HSE06 (relaxed in HSE06) run on an O vacancy holding one H in amorphous In-Sc oxide (In:Sc = 5:1) (remark: a learned potential made the glass; not checked against measurements; leaves out levels buried in the valence band; some of its traps are shallow in r2SCAN, and may ionise in a larger cell) finished: standard deviation among sites of the filled Kohn-Sham defect level, charge state -1 = 0.29 eV